DFT results

r2SCAN predicts that zirconium niobium carbide (Zr2Nb2C3) [R-3m, no. 166] has a formation enthalpy of -0.82 eV/atom.
r2SCAN, with independent particles gives CsAu4Bi4 intermetallic [P42/nmc, no. 137] (gap: HSE06) a thickness needed to block 193 nm light to OD 3 of 66 nm, a 193 nm refractive index (RI) of the film of 1.03 and a k_film(193 nm) of 1.72.